DFT results

Calculations on interstitial As in 3C-SiC in F-43m (charge +1, 2 unpaired electrons, no free-carrier scattering, 1e20 defects/cm³) with HSE06 (partly with r2SCAN force constants) + T-matrix and Boltzmann transport (remark: the same calculation in r2SCAN missed its lab check on dopants that give free carriers; the defect's scattering is probably a little low; leaves out scattering by the defect's spin or reorientation; may not be converged in the phonon mesh; rough, as a distortion around the defect is nearly unstable) yield a lattice thermal conductivity at 300 K with a boundary scattering length of 20 nm of 25.5 W/(m K), a lattice thermal conductivity at 300 K with a boundary scattering length of 100 nm of 47.3 W/(m K) and a lattice thermal conductivity at 300 K with a boundary scattering length of 1000 nm of 68.8 W/(m K).